Within GGA-PBEsol, tetragonal CsAgCdS2 (#119) is found to have a CBM effective mass of 0.21 m_0.
monoclinic C12H30I4N2 (#12) (pressurized to 3 GPa) was studied in r²SCAN, where its ε_s equals 6.3.
cubic Cs3RbI4 (#229) was studied in GGA-PBEsol, where its volume equals 44.9 A^3/atom.
tetragonal TaPtNi2 (#123) was studied in GGA-PBEsol (remark: without LO-TO splitting), where its top zone-centre optical mode equals 234 cm^-1.
Within SCAN0, orthorhombic CO (#62) (pressurized to 0.5 GPa) is found to have a calculated minimum direct band gap of 8.578 eV.
Within PBE+U, monoclinic Li4NiBiO6 (#15) is found to have a magnetic moment of 0.08 Bohr magnetons per atom.
Within r²SCAN, tetragonal MoCuAl2 (#123) (ε_biax = +2.4% in the (100) plane, all other strains zero) is found to have a reflectance R at λ = 589 nm of 44.13 %, a refractive index at 589 nm of 3.152, an optical extinction coefficient at a wavelength of 589 nm of 2.308, a refractive index at 193 nm of 1.961 and an optical extinction coefficient at a wavelength of 193 nm of 2.470.
hexagonal TaWMo2Se8 (#187) (ε_biax = +3% in the (0001) plane, all other strains zero) was studied in GFN1-xTB (tight binding) (remark: doubtful: it relaxed to a cell whose proportions differ from the given one's by over 8%), where its mean density of states in a window of roughly ±0.4 eV centred on E_F equals 0.354 states/eV per atom, its strain energy equals 17.96 meV/atom and its mean in-plane stress (negative in compression) equals 4.654 GPa.
Within PBEsol+SOC, tetragonal RuFe2ZnC (#123) (+3.6% [001] uniaxial strain) is found to have a magnetic moment of 0.77 Bohr magnetons per atom.
Within LDA, Te4As3PSe2 (Cm) is found to have a formation energy per atom of -0.04 eV per atom.
NiTlSe (C2/m) was studied in vdW-DF-cx, where its mean density of states in a window of roughly ±0.2 eV centred on E_F equals 0.319 states/eV per atom.
AgCo3Al4 (P4/mmm) was studied in r²SCAN, where its mean density of states in a window of roughly ±0.2 eV centred on E_F equals 0.449 states/eV per atom, its Hill-averaged shear modulus G_H equals 78.92 GPa, its Hill Young's modulus E_H equals 203.0 GPa, its C11 equals 295.8 GPa, its C12 equals 85.62 GPa and its C13 equals 132.6 GPa.
tetragonal FeSbO4 (#109) (magnetic moments reversed on every other (001) plane) was studied in GGA-PBEsol, where its max. atomic spin moment m_s equals 3.742 μB and its energy relative to the ferromagnetically initialized state equals 19.07 meV per Fe atom.
rhombohedral Ru3Cu4 (#160) was studied in PET-OMat-S (machine-learned potential), where its Hill-averaged shear modulus G_H equals 81.87 GPa, its Hill Young's modulus E_H equals 214.6 GPa, its C11 equals 341.8 GPa, its C12 equals 136.1 GPa, its C13 equals 112.9 GPa and its C33 equals 298.0 GPa.
orthorhombic La2Pd2Ag (#65) (ε_biax = -3% in the (001) plane, all other strains zero) was studied in GGA-PBEsol, where its calculated band-gap energy equals 0.00 eV.
tetragonal ScLiIn2 (#123) was studied in r²SCAN, where its mean density of states in a window of roughly ±0.2 eV centred on E_F equals 0.375 states/eV per atom and its mean Fermi speed equals 6.685 10⁵ m/s.
Within GGA-PBEsol, tetragonal Na3NiO2 (#136) (magnetic moments reversed on every other (001) plane) is found to have a magnetic moment of 0.00 Bohr magnetons per atom.
Within DD-RSH-CAM, C8H18N2Te4 (C2/m) (at 1 GPa) is found to have a calculated minimum direct band gap of 1.741 eV.
triclinic Hf4ZrTiS2Se10 (#1) (ε_biax = +3% in the (001) plane, all other strains zero) was studied in r2SCAN+D3(BJ), where its mean nearest-neighbor separation equals 2.599 Å, its d_min(Zr–first shell) equals 2.672 Å and its maximum first-shell Zr–neighbour separation r_max equals 2.709 Å.
Within HSE06, orthorhombic VPtGa (#63) (-4.5% uniaxial deformation along [010], cell otherwise fixed) is found to have a calculated band-gap energy of 0.00 eV.
Within GGA-PBEsol, tetragonal Ru3Co3Ni (#107) ((001) biaxial strain, ε = -1.5%) is found to have a relative change in the (001) interplanar spacing of 1.646 %.
rhombohedral Co3C (#167) was studied in r²SCAN, where its volume equals 9.6 A^3/atom.
monoclinic WAlO4 (#12) was studied in GGA-PBEsol (remark: doubtful: two programs disagree under PBEsol), where its reflectance R at λ = 589 nm equals 22.80 % and its optical extinction coefficient at a wavelength of 193 nm equals 0.655.
1T-HfSe2 (P-3m1) was studied in rev-vdW-DF2, where its volume equals 24.8 A^3/atom.